Task: estimate the DFT (r2SCAN) result for NiCoSe2 (P-3m1).
Answer: ρ_calc 6.90 g/cm3, formation energy ΔE_cp relative to the most competing phases 66 meV atom⁻¹ and crystal binding energy relative to isolated atoms 3.87 eV atom⁻¹

Q: What does DFT (PBE) give for Rh2Ir3Si3 (Pbam) (spin-unpolarized)?
A: The ρ_calc is 13.11 g/cm3, the crystal binding energy relative to isolated atoms is 6.48 eV atom⁻¹ and the electronic DOS g(E_F) is 0.43 per eV per atom.

Task: estimate the r2SCAN+rVV10 result for Cs2ReCl6 (Fm-3m).
Answer: ρ_calc 4.20 g/cm3, formation energy ΔE_cp relative to the most competing phases -134 meV atom⁻¹ and crystal binding energy relative to isolated atoms 3.65 eV atom⁻¹

Task: estimate the DFT (r2SCAN) result for V4C3 (R-3m).
Answer: ρ_calc 5.85 g/cm3, formation energy ΔE_cp relative to the most competing phases 58 meV atom⁻¹, crystal binding energy relative to isolated atoms 6.51 eV atom⁻¹ and electronic DOS g(E_F) 0.42 per eV per atom

Q: What does DFT (PBEsol) give for Zr2H3 (Ia-3d)?
A: The ρ_calc is 6.11 g/cm3 and the electronic DOS g(E_F) is 0.31 per eV per atom.

Q: What does DFT (PBE) give for Cr2SiO4 (Fddd)?
A: The ρ_calc is 4.12 g/cm3, the formation energy ΔE_cp relative to the most competing phases is 191 meV atom⁻¹ and the crystal binding energy relative to isolated atoms is 5.56 eV atom⁻¹.

Q: What does DFT (PBE) give for CsCdAs (P4/nmm)?
A: The ρ_calc is 5.31 g/cm3 and the crystal binding energy relative to isolated atoms is 1.89 eV atom⁻¹.

When TlF (Pbcm) is measured, the density is 8.36 g/cm³ (293 K) and the cohesive energy is 582 kJ/mol (heats of formation).
Task: estimate the DFT (PBE) result for TlF (F-43m).
Answer: ρ_calc 6.35 g/cm3, formation energy ΔE_cp relative to the most competing phases 58 meV atom⁻¹ and crystal binding energy relative to isolated atoms 3.26 eV atom⁻¹

Task: estimate the DFT (r2SCAN) result for Mo5RuH5 (P3m1).
Answer: ρ_calc 9.65 g/cm3, crystal binding energy relative to isolated atoms 4.18 eV atom⁻¹ and electronic DOS g(E_F) 0.48 per eV per atom

Task: estimate the DFT (r2SCAN) result for Y3NF6 (Fd-3m).
Answer: ρ_calc 4.84 g/cm3, formation energy ΔE_cp relative to the most competing phases 128 meV atom⁻¹ and crystal binding energy relative to isolated atoms 6.10 eV atom⁻¹

When CuCl (F-43m) is measured, the density is 4.14 g/cm³ (γ, zincblende) and the cohesive energy is 143 kcal/mol (four-coordinate structure).
Q: What does DFT (r2SCAN) give for gamma-CuCl?
A: The ρ_calc is 4.28 g/cm3 and the crystal binding energy relative to isolated atoms is 3.15 eV atom⁻¹.

Q: What does DFT (r2SCAN) give for CuMo2O7 (P-1)?
A: The ρ_calc is 5.10 g/cm3, the formation energy ΔE_cp relative to the most competing phases is 53 meV atom⁻¹ and the crystal binding energy relative to isolated atoms is 5.27 eV atom⁻¹.

Q: What does DFT (r2SCAN) give for Sc2Ti5B8O2 (Immm)?
A: The ρ_calc is 4.56 g/cm3, the formation energy ΔE_cp relative to the most competing phases is 22 meV atom⁻¹, the crystal binding energy relative to isolated atoms is 6.64 eV atom⁻¹ and the electronic DOS g(E_F) is 0.39 per eV per atom.

Q: What does r2SCAN+rVV10 give for NaBaP (P-62m)?
A: The ρ_calc is 3.77 g/cm3, the formation energy ΔE_cp relative to the most competing phases is -85 meV atom⁻¹ and the crystal binding energy relative to isolated atoms is 3.29 eV atom⁻¹.

Task: estimate the DFT (r2SCAN) result for Ca2MnReO6 (R3).
Answer: ρ_calc 5.86 g/cm3 and crystal binding energy relative to isolated atoms 5.68 eV atom⁻¹

Experimentally, Pm2O3 (C2/m) has a density of 7.354 g/cm³ (monoclinic).
Task: estimate the DFT (r2SCAN) result for B-type Pm2O3.
Answer: ρ_calc 7.34 g/cm3 and formation energy ΔE_cp relative to the most competing phases 11 meV atom⁻¹

Q: What does DFT (r2SCAN) give for CsBaF3 (Pnma)?
A: The ρ_calc is 4.41 g/cm3, the formation energy ΔE_cp relative to the most competing phases is 56 meV atom⁻¹ and the crystal binding energy relative to isolated atoms is 4.67 eV atom⁻¹.

Q: What does r2SCAN+U+rVV10 give for Mn4NBr5 (P-3m1)?
A: The ρ_calc is 4.51 g/cm3, the formation energy ΔE_cp relative to the most competing phases is 51 meV atom⁻¹ and the electronic DOS g(E_F) is 0.01 per eV per atom.

Q: What does DFT (PBE) give for Ca2RuAl3 (R-3m) (spin-unpolarized)?
A: The ρ_calc is 3.66 g/cm3, the crystal binding energy relative to isolated atoms is 3.83 eV atom⁻¹ and the electronic DOS g(E_F) is 0.79 per eV per atom.

Task: estimate the DFT (r2SCAN) result for ScBe2CN (C2/m).
Answer: ρ_calc 3.42 g/cm3 and crystal binding energy relative to isolated atoms 5.77 eV atom⁻¹

Q: What does DFT (r2SCAN) give for CdVO3 (Pnma)?
A: The ρ_calc is 5.23 g/cm3, the formation energy ΔE_cp relative to the most competing phases is -2 meV atom⁻¹ and the crystal binding energy relative to isolated atoms is 4.98 eV atom⁻¹.

Q: What does r2SCAN+rVV10 give for Rb2HfI6 (Fm-3m)?
A: The ρ_calc is 4.89 g/cm3, the formation energy ΔE_cp relative to the most competing phases is 8 meV atom⁻¹ and the crystal binding energy relative to isolated atoms is 3.28 eV atom⁻¹.

Task: estimate the r2SCAN+U result for Mg2FeRuO6 (R32).
Answer: ρ_calc 4.82 g/cm3 and formation energy ΔE_cp relative to the most competing phases 38 meV atom⁻¹

Task: estimate the DFT (r2SCAN) result for TlFeSe2 (Pna21).
Answer: ρ_calc 6.08 g/cm3, formation energy ΔE_cp relative to the most competing phases 59 meV atom⁻¹ and crystal binding energy relative to isolated atoms 3.38 eV atom⁻¹

Q: What does r2SCAN+rVV10 give for Li4Ti4NbVF30 (I41/a)?
A: The ρ_calc is 3.07 g/cm3, the formation energy ΔE_cp relative to the most competing phases is 35 meV atom⁻¹ and the crystal binding energy relative to isolated atoms is 5.03 eV atom⁻¹.

Task: estimate the r2SCAN+U result for CsTlMo2F6 (C2).
Answer: ρ_calc 5.55 g/cm3 and formation energy ΔE_cp relative to the most competing phases 206 meV atom⁻¹

Task: estimate the DFT (r2SCAN) result for Sc2Zr6In (P-6m2).
Answer: ρ_calc 6.00 g/cm3, formation energy ΔE_cp relative to the most competing phases 81 meV atom⁻¹, crystal binding energy relative to isolated atoms 5.03 eV atom⁻¹ and electronic DOS g(E_F) 0.93 per eV per atom

Task: estimate the DFT (PBE) result for NaBiS2 (C2/c).
Answer: ρ_calc 5.00 g/cm3, formation energy ΔE_cp relative to the most competing phases 23 meV atom⁻¹ and crystal binding energy relative to isolated atoms 3.17 eV atom⁻¹

Q: What does DFT (r2SCAN) give for ordered Ba0.5Sr0.5Cd2 (Imm2)?
A: The ρ_calc is 6.12 g/cm3, the formation energy ΔE_cp relative to the most competing phases is 8 meV atom⁻¹, the crystal binding energy relative to isolated atoms is 1.72 eV atom⁻¹ and the electronic DOS g(E_F) is 0.62 per eV per atom.

Q: What does DFT (r2SCAN) give for UOsIrSi2 (P4/nmm)?
A: The ρ_calc is 13.52 g/cm3, the formation energy ΔE_cp relative to the most competing phases is 28 meV atom⁻¹, the crystal binding energy relative to isolated atoms is 6.83 eV atom⁻¹ and the electronic DOS g(E_F) is 0.47 per eV per atom.

In experiments on Ag2CrO4 (Pnma), the density is 5.6 g/cm³.
Task: estimate the DFT (r2SCAN) result for Ag2CrO4 (Fd-3m).
Answer: ρ_calc 6.07 g/cm3, formation energy ΔE_cp relative to the most competing phases -55 meV atom⁻¹ and crystal binding energy relative to isolated atoms 4.10 eV atom⁻¹

Task: estimate the r2SCAN+rVV10 result for RbNaS (P4/nmm).
Answer: ρ_calc 2.86 g/cm3, formation energy ΔE_cp relative to the most competing phases -47 meV atom⁻¹ and crystal binding energy relative to isolated atoms 2.98 eV atom⁻¹